Within PBEsol, Nb at the Ir position in pyrite iridium(IV) sulfide (substituted fraction x = 1/8) (remark: doubtful) is found to have a D(E) averaged from about 0.4 eV below to about 0.4 eV above E<sub>F</sub> of 0.342 states/eV per atom.
Na<sub>2</sub>TaNbO<sub>6</sub> (space group Fm-3m, no. 225) was studied in SevenNet-l3i5+D3(BJ) (machine-learned potential), where its mean atomic volume equals 12.6 Å^3/atom.
Ge<sub>5</sub>STe<sub>4</sub> (010) (space group Cm, no. 8) (4.2 Å slab) was studied in LDA, where its electron affinity equals 4.17 eV.
anti-rutile dititanium nitride (001) (7.5 Å slab) was studied in PBEsol, where its work function Φ equals 3.20 eV.
The (11-20) surface of hexagonal CsMgCl3 (space group P63/mmc) (7.4 Å film) was studied in HSE06@PBE, where its IP equals 7.80 eV.
Within optB88-vdW, a neutral Te vacancy (next to 3 Cd and 1 Zn) in CdZnTe2 (space group P3m1) (36-atom cell, from the pure elements) (remark: doubtful: it includes the strain energy of another functional's geometry) is found to have an energy of formation of 1.71 eV.
A two-dimensional crystal of WMoTe<sub>4</sub> (space group Cm, no. 8) (1-layer-thick film) was studied in PBE+D3(BJ), where its electron affinity equals 3.58 eV.
Within PBEsol, Sc<sub>3</sub>Y<sub>2</sub>AlN<sub>6</sub> (space group C2, no. 5) (remark: doubtful) is found to have an average electron effective mass of 0.30 mₑ.
Within PBE0@PBE, alpha-PbF2 (space group Pnma) is found to have a theoretical minimum direct band gap of 6.548 eV. As measured, PbF2 (cubic, Fm-3m) has a band gap of 5.0 eV.
The (010) surface of BaZrFe4P4 (space group C2/m) (5.7 Å film) was studied in PBE (remark: doubtful), where its γ<sub>surf</sub> equals 1.32 J m⁻².
The (110) surface of rock-salt TlBr (space group Fm-3m) (9.3 Å film) was studied in PBEsol, where its electron affinity equals 2.76 eV.
Within WC, a neutral Cr vacancy defect in La<sub>2</sub>CrAlO<sub>6</sub> (space group R-3, no. 148) (supercell size: 40 atoms) is found to have a total magnetic moment per cell of 6 Bohr magnetons and a largest atomic spin magnetic moment of 1.923 Bohr magnetons.
Within TPSS, Sr<sub>2</sub>Cu<sub>6</sub>P<sub>5</sub> (space group I4/mmm, no. 139) is found to have a D(E) averaged from about 0.4 eV below to about 0.4 eV above E<sub>F</sub> of 0.214 states/eV per atom.
A sheet of Janus SnSSe (space group P3m1) (2 layers) was studied in HSE06@PBE (remark: doubtful), where its electron affinity equals 4.85 eV.
Within r2SCAN, the (100) surface of SnGeSi (space group Imm2) (6.2 Å film, hydrogen-capped) is found to have an IP of 4.76 eV.
Within HSE06@PBE, calcium cyanamide (11-20) (space group R-3m, no. 166) (7.4 Å slab) is found to have an IP of 5.46 eV.
CdHgBe<sub>2</sub>S<sub>4</sub> (11-20) (space group P3m1, no. 156) (9.3 Å slab) was studied in PBE+D3(BJ), where its IP equals 5.60 eV.
Within PBEsol, Pb at the Bi position in a sheet of bismuthyl bromide (substituted fraction x = 1/8) is found to have a theoretical widest gap in the density of states around E<sub>F</sub> of 1.998 eV and a theoretical gap between the highest occupied and lowest unoccupied levels of 0.025 eV.
Within LDA, I at the Se position (site 4 of 4) in TaSSe (space group P3m1, no. 156) (substituted fraction x = 1/12) (remark: doubtful) is found to have a D(E) averaged from about 0.4 eV below to about 0.4 eV above E<sub>F</sub> of 0.622 states/eV per atom.
Within LDA, TiTaSi<sub>4</sub> (space group P2<sub>1</sub>/m, no. 11) is found to have an a of 6.992 Å, a b of 3.557 Å, a cell parameter along the c axis of 7.019 Å, a calculated density of 6.704 g/cm3, an avg. NN distance r<sub>NN</sub> of 2.485 Å and an interaxial angle β in the conventional cell of 104.5 °.
HfWO<sub>4</sub> (100) (space group Cmmm, no. 65) (10.2 Å slab) was studied in RPBE, where its D(E) averaged from about 0.2 eV below to about 0.2 eV above E<sub>F</sub> equals 0.478 states/eV per atom.
Within PBE, WTiSi<sub>2</sub> (010) (space group P-6m2, no. 187) (8.9 Å slab) is found to have an avg. NN distance r<sub>NN</sub> of 2.541 Å, a film thickness measured between the outermost atomic centers of 7.369 Å and a separation of the closest pair of atoms of 2.494 Å.
A neutral N-on-Al antisite defect in aluminum nitride (supercell size: 36 atoms) was studied in PBE0@PBE, where its theoretical gap between the highest occupied and lowest unoccupied levels equals 2.799 eV.
A two-dimensional crystal of MoWS<sub>4</sub> (space group C2/m, no. 12) (1-layer-thick film) was studied in HSE06, where its IP equals 6.24 eV.